Computed values

amorphous In-Ga-Zn oxide (In:Ga:Zn = 1:2:1), O atom (bonded to 3 Ga; 3.13 Å from the defect) at an O vacancy (charge 0; the missing O was bonded to 2 Ga and 1 Zn; nearest metals Zn at 1.6 Å, Ga at 1.6 Å, Ga at 1.6 Å, Ga at 3.1 Å and Ga at 3.3 Å) by r²SCAN (remark: not checked against measurements; a learned potential made the glass; with the core hole its sign may differ) -> initial-state O 1s core-level binding energy shift relative to the O average in the defect-free film 0.03 eV, initial-state O 1s core-level binding energy shift relative to the same atom in the defect-free structure -0.19 eV
the gas-phase dissociation InHFCl⁻ → InFCl + H⁻ by ωB97M-V//ωB97X-D3(BJ) (remark: not checked against measurements) -> energy change on dissociation at 0 K 3.76 eV
GaAs (gallium monoarsenide), substitutional Li on the Ga site (Li_Ga), net charge -2 e by r²SCAN -> Li displacement from the ideal lattice site 0.00 Å
amorphous Si3N4 with 4.3 F and 4.3 NH per nm², reaction Mo(CO)6 → Mo(CO)5* + CO, 1.16 nm² cell by ωB97M-V//r2SCAN+rVV10 (remark: r2SCAN+rVV10 missed its lab check on barriers; its edge-sharing tetrahedra may be unusually reactive; one patch of a glass that a learned potential made; the slab has a lower form) -> E_TS − E_IS, with the adsorbed state as initial state (IS) 1.28 eV, E_TS relative to the separated reactants 0.63 eV
the transition state of the gas-phase protolysis RuCp2 + N2H4 → Ru(NH2NH)Cp + CpH, singlet path by ωB97X-D3(BJ) -> r(H–C) for the bond being formed 1.40 Å, BO_Mayer(H–C) of the forming bond 0.54
Si0.5Ge0.5(100)-(2×1) surface, each dimer atom capped by one Cl, etch step (*Si)2GeCl2 + Cl2(g) → (*Si)GeCl3 + *SiCl (Cl2 breaking the Ge-Si back bond; once the site has reacted with 1 Cl2), initial bond lengths at one Ge site: Ge–Cl 2.14 and 2.24 Å, Ge–Si 2.37 and 2.46 Å, cell area 1.22 nm² by r2SCAN+rVV10 (remark: includes the strain of a crowded layer; one random arrangement of the alloy) -> Ge-Cl separation at the saddle point (bond formed in the reaction) 4.43 Å, Si-Cl separation at the saddle point (bond formed in the reaction) 2.99 Å, Cl···Cl separation in the transition state, a bond that is broken 2.09 Å, Ge-Si separation at the saddle point (bond broken in the reaction) 2.72 Å, lower bound on the imaginary-mode wavenumber of the transition state 46 1/cm
surface reaction CH3N(a) → CH2N(a) + H(a) on the Si termination of TiSi(210) (unit cell axes b < c < a) by RPBE//rev-vdW-DF2 (remark: not checked against measurements) -> reaction energy with each species adsorbed separately 0.72 eV
gas-phase reaction Al(N(CH3)2)2(MeCp) → Al(N(CH3)2)2 + MeCp by ωB97M(2)//PBE0-D3(BJ) (remark: not checked against measurements) -> molar reaction enthalpy at 298 K 317.2 kJ/mol